DFT results

According to r2SCAN with HSE06 band edges, O on Br's site in Ba2(BO3)Br (P-3m1) has a number of unpaired electrons (q = 0) of 1 and a number of unpaired electrons (q = -1) of 0.00.

At the r2SCAN+rVV10 level, a (001) slab of leiteite ZnAs$_{2}$O$_{4}$ (outermost layer O, subsurface As$_{2}$O) shows a surface energy γ of 0.19 J/m².

At the r2SCAN with HSE06 band edges level, Zn$_{\mathrm{Sc}}$ in RhScF$_{6}$ (No. 148) (remark: further charges may be stable) shows a full width at half maximum of the emission band at 300 K for electron capture at charge 0 of 0.68 eV.

At the r²SCAN level, the (10-10) surface of Ti2TlC (P63/mmc) (ending in Tl (out of Ti2Tl) over 2 Ti (out of Ti2Tl) and 2 C) shows a half the trace of the surface stress tensor (tensile positive) of 2.2 N/m.